Computed values

crystal	case	method	remark	energy barrier to polarisation reversal, ΔEb [meV per formula unit]
Ca/Ta co-substituted Pca2₁ ZrO2 (Ca on 3.12% of cation sites, Ta on 6.25% of cation sites)	zero pressure, single Zr29Ta2CaO64 SQS realization, lowest switching path found with all atoms free to move independently, 32 f.u.	GGA-PBEsol	not checked against measurements	34.4